Computed values

non-crystalline In–Ga–Zn oxide with [In]:[Ga]:[Zn] = 3:2:1, O atom (bonded to 2 In and 1 Ga; 2.68 Å from the defect) at an O vacancy holding one H (charge +1; as H on metal; the missing O was bonded to 1 In and 2 Ga; nearest metals Ga at 1.7 Å, Ga at 2.1 Å, In at 2.5 Å, Ga at 3.0 Å and Zn at 3.6 Å); LAK on r2SCAN geometries (remark: such values missed their lab check; a learned potential made the glass); oxygen-17 quadrupolar coupling C_Q: 5.03 MHz
amorphous In-Ga-O with In:Ga = 2:1, O atom (bonded to 2 In and 1 Ga; 2.91 Å from the defect) at an O vacancy (charge 0; the missing O was bonded to 1 In and 2 Ga; nearest metals In at 1.8 Å, Ga at 1.8 Å, Ga at 2.7 Å, Ga at 3.0 Å and In at 3.6 Å); r2SCAN (remark: such values missed their lab check; a learned potential made the glass; the structure isn't a minimum in HSE06; it may ionize in a larger cell); oxygen-17 quadrupolar coupling C_Q: -4.64 MHz; EFG tensor asymmetry: 0.85
the reactant complex of the gas-phase ligand exchange AlF3 + Si(CH3)3(N(CH3)2) → Al(N(CH3)2)F2 + SiF(CH3)3, singlet; ωB97X-D3(BJ); interatomic distance R(Al-F) for the bond cleaved during the reaction: 1.67 Å; MBO of the Al–F bond that breaks in the reaction: 1.01; interatomic distance R(Si-N) for the bond cleaved during the reaction: 1.83 Å; MBO of the Si–N bond that breaks in the reaction: 0.81; distance between the Al and N atoms that become bonded in the reaction: 1.97 Å; MBO of the Al–N bond that forms in the reaction: 0.61
α-Ga2O3 (R-3c) with Sn on 6.25% of the Ga sites (2.6×10²¹ cm⁻³), periodic array of neutral dopants, at the undoped r2SCAN lattice, no spin-orbit coupling; r2SCAN (remark: the same calculation in HSE06 missed its lab check); calculated doping-induced change in the separation of the host-like conduction and valence band edges: -0.130 eV
N-doped SiGe (F-43m, 2.2×10²⁰ cm⁻³, 0.926% of Ge sites substituted), neutral dopants periodically arranged in the ordered alloy, cell fixed to the undoped r2SCAN one, site point group 3m, spin-orbit interaction omitted; r2SCAN (remark: not checked against measurements); doping-induced energy shift of the lowest sublevel of the split minority-spin conduction band minimum: -0.102 eV; minority-spin spectral weight of the lowest CBM sublevel: 26 %; doping-induced shift of the second-lowest level of the split conduction band edge (minority spin): 0.001 eV; spectral weight of the second-lowest-energy component of the split conduction band minimum in the minority-spin channel: 47 %; doping shift of the third-lowest level of the split conduction-band edge in the minority-spin channel: 0.115 eV; spectral weight of the third-lowest level into which the conduction band edge splits, minority spin: 24 %
Si2N2O in Cmc21, Co on Si's site, charge +1, spin 3, about C1 symmetry, nucleus: N with 2 Si at 1.75 to 1.76 Å and 1 Co at 1.91 Å, 1.91 Å from the atom with the most spin; PBEsol on HSE06 geometries (remark: not a gapped ground state in this method); isotropic part of the nitrogen-14 hyperfine tensor: 8.63 MHz; axial part b of the ¹⁴N hyperfine interaction (A∥ = a_iso + 2b): 2.44 MHz; ¹⁴N quadrupole coupling constant e²qQ/h: 0.84 MHz; Voronoi spin population of the atom: 0.603 electrons
AlN(0001) with 3/4 ML NH2 and 1/4 ML NH3 on the Al top layer, recoil ejection of NH2 from the surface, recoil: 5.31 eV to whole NH2, direction: outward normal, surface attachment: 1 N-Al bond, depth of group's N below highest atom: 0.57 Å, cell: 1.00 nm², temperature: 0 K, one trajectory; r2SCAN molecular dynamics; potential energy gained by the system at time 75.41 fs: 4.28 eV; potential energy gained by the system at time 93.41 fs: 4.45 eV
amorphous In-Ga-O with In:Ga = 3:1, In atom (bonded to 6 O; 3.57 Å from the defect) at interstitial H (charge -1; as H on metal; nearest metals Ga at 1.6 Å, In at 2.3 Å, In at 3.0 Å, Ga at 3.4 Å and In at 3.5 Å); r2SCAN (remark: not checked against measurements; a learned potential made the glass; usually not the lowest form at this charge; includes a lasting rearrangement of the glass; without the cell's charged background, about 0.2 eV higher per unit of positive charge; with the core hole its sign may differ); ΔEB(In 1s, initial state) with respect to the pristine-film In average: 0.29 eV; initial-state In 1s core-level binding energy shift relative to the same atom in the defect-free structure: -0.01 eV
RuTi in Pm-3m, no. 221, V_Ru–C complex, C coordinated by 1 Ru and 4 Ti; RPBE on rescaled r2SCAN geometries (remark: not checked against measurements); binding energy of interstitial carbon to the vacancy excluding ZPE (positive for attraction): 0.87 eV; trapping energy of interstitial carbon at the vacancy (positive if trapping is favourable, including r2SCAN zero-point energy): 0.88 eV
MnP-type NiSi (101) twin boundary with W in place of Si, solute coverage 1.98 atoms/nm²; LAK + Landauer transport (remark: the same calculation in r2SCAN missed its lab check on pure metals' clean boundaries; a lower structure may exist; may not be converged); additional specific resistance due to the solute: 0.86 fΩ m²; AR: 2.61 fΩ m²; R̄: 61.8 %; Landauer conductance per unit cross-sectional area: 0.2366 ×10¹⁵ S/m²
hydroxylated m-HfO2(-111) surface with terminal OH, bridging OH and H2O coverages of 2.3, 2.3 and 2.3 nm⁻², C atom (bonded to 3 H and C) of intact adsorbed EtSH, coverage 0.76 × 10¹⁴ cm⁻²; HSE06 ΔSCF on r2SCAN+rVV10 geometries (remark: not checked against measurements); C 1s core-level shift (CLS) with respect to carbon bonded to 3 H and one C in the free ethanethiol molecule: -0.76 eV
Zn at a Cu site of the [001] Σ5 (310) symmetric tilt grain boundary in θ-CuAl2, Cu substitutional site, 2.0 Å off the boundary plane, 1 solute/0.91 nm²; r2SCAN (remark: not checked against measurements); impurity segregation energy with respect to a substitutional lattice site in bulk CuAl2 (negative if bound): -0.02 eV
Si dangling bond back-bonded to three O atoms near the interface of SiO2 on Si0.75Ge0.25(001) strained to Si, 3.6 Å into the amorphous SiO2 from interface 2, total charge 0, reaction: Si• + H2O → Si-OH + H; r2SCAN + harmonic transition-state theory (remark: one path at one site in one model; the bonds that change differ from those named; the released atom ends up bonded, not free; more than one step, with one saddle converged; only H's modes are counted; no tunnelling; not checked against measurements); kinetic isotope effect on the reverse rate constant, kH/kD, at 125 °C: 4.0; kinetic isotope effect on the reverse rate constant, kH/kD, at 400 °C: 2.2
bare rutile SnO2(110), ordered monolayer of the phosphonic acid C12H27O3P (R-PO(OH)2 → RPO3H* + H*, R = dodecyl, H* on a surface anion); BEEF-vdW on rev-vdW-DF2 geometries (remark: not checked against measurements; sensitive to the slab's thickness; a small difference, which magnifies errors; at one density or more, not every molecule is bonded to the surface; at one density or more, a proton has passed between the heads, so the equation gives their average form); ΔE per added molecule (3.11 → 4.66 molecules/nm², ΔE < 0 favorable): -1.1 eV
product-side complex on the gas-phase ligand-exchange pathway from HfHF3 + SiH4 to HfH2F2 + SiH3F, spin-zero state; ωB97X-D3(BJ); distance between the Si and F atoms that become bonded in the reaction: 1.66 Å; MBO of the Si–F bond that forms in the reaction: 0.85
pristine Mo(110), ordered monolayer of C6H6O (R-OH → RO* + ½ H2, R = phenyl), grafting density 3.58 molecules/nm², 1 per simulation cell; optB88-vdW on rev-vdW-DF2 geometries (remark: not checked against measurements; noisy by about 0.05 eV); work function of the bare surface: 4.84 eV
R3m-structured InGaZnO4 with 4.9×10²⁰ Ta atoms per cubic centimeter in place of 4% of its Ga atoms, non-SOC calculation, crystal with distinct Ga and Zn layers, ordered array of charge-neutral dopants, undoped lattice constants from r2SCAN; LAK on r2SCAN geometries (remark: not checked against measurements); zone-folding-corrected Fermi velocity ratio vF(doped)/vF(undoped band): 0.99; Bloch character of the unfolded band at the Fermi energy: 98 %; Ta band character at EF: 0.5 %; percentage contribution of the replaced atom to the undoped band at the Fermi level: 0.6 %
IrSi (iridium monosilicide) in Pnma, no. 62, MnP-type phase, lattice parameters b < a < c, shear deformation in the (101)[010] system with relaxation of the other stresses; RPBE; τ_true at shear strain γ = 1.4%: 1.40 GPa; τ_true at shear strain γ = 3.5%: 3.45 GPa; τ_true at shear strain γ = 7%: 6.48 GPa; τ_true at shear strain γ = 10.5%: 8.55 GPa; τ_true at shear strain γ = 14%: 9.60 GPa
corundum (alumina), Zr–N complex (Zr_Al–N_O), charge -1, spin 1/2, about C1 symmetry, nucleus: O with 3 Al at 1.79 to 1.99 Å and 1 Zr at 2.09 Å, 2.09 Å from the atom with the most spin; HSE06; isotropic ¹⁷O hyperfine constant A_iso: 0.73 MHz; anisotropic part b of the ¹⁷O hyperfine interaction (A∥ = a_iso + 2b): -5.26 MHz; ¹⁷O CQ: -2.50 MHz; asymmetry parameter of the electric-field-gradient (EFG) tensor: 0.85; Voronoi spin population of the atom: 0.064 electrons; integrated p spin density inside the atomic PAW sphere: 0.013 electrons
ZrF3 adsorbed on Al-terminated D023-ZrAl3(110); rev-vdW-DF2; ΔZPE_ads: 0.04 eV; sum of net atomic Bader charges over the adsorbate: -0.67 e; adsorbate-induced work function change, one adsorbate per 1.47 nm²: 0.58 eV; maximum harmonic vibrational wavenumber of the adsorbate: 606 cm-1
a perfect crystal of hcp Ru, pulled normal to (21-30) at 0 K with the lateral lattice held and no shear, in its smallest cell, which allows no slip, tension positive; RPBE; normal stress σn (ε = 0%): 0.0 GPa; normal stress σn (ε = 3%): 14.1 GPa; normal stress σn (ε = 6%): 24.4 GPa; normal stress σn (ε = 9%): 31.6 GPa; normal stress σn (ε = 12%): 36.3 GPa; normal stress σn (ε = 15%): 39.1 GPa
Ge (germanium), vacancy–C complex (V_Ge–C_Ge), lowest formation energy configuration for each q; r2SCAN (remark: the spin is unsure); Ω_rel at q = 0: -31.4 Å³; min. slope of formation energy vs. (001) biaxial tensile strain across orientational variants of the defect, charge 0: 161 meV/%; maximum dE_f/dε over defect orientations for biaxial tensile strain in the (001) plane, charge state 0: 227 meV/%; strain derivative of the defect formation energy for uniaxial stress along [110] (tensile strain positive), charge state 0, minimum over defect orientations: 18 meV/%; maximum ∂E_form/∂ε over orientations, uniaxial tension along [110] with lateral relaxation, charge state 0: 204 meV/%
bare W(110) surface, reaction WCl5 → WCl4* + Cl* (dissociative adsorption), surface cell area 1.13 nm²; r2SCAN+rVV10; TS bond length of the W–Cl bond that is cleaved: 2.82 Å; lower bound on ν_imag at the transition state: 50 cm-1
Co(CO)3(NO)* → Co(CO)2(NO)* + CO* on H-precovered (12.8 nm⁻²) Co/Si-terminated CoSi(100), 1.17 nm² surface supercell; harmonic transition-state theory on optB88-vdW//rev-vdW-DF2 (remark: the same calculation in rev-vdW-DF2 missed its lab check on clean surfaces' barriers; the layer rearranges into a higher form than its reference, and a lower one may exist; an adsorbed state may be short-lived; it may split as it lands; the barrier may be far too high, as the top wasn't joined to the reactant; no saddle, as the path falls straight to the products; may be too fast, as any rise to the separated fragments isn't counted); log10 k_fwd (s⁻¹) at 200 °C: 8.8; log10 k_fwd (s⁻¹) at 300 °C: 9.4; log10 k_fwd (s⁻¹) at 400 °C: 9.9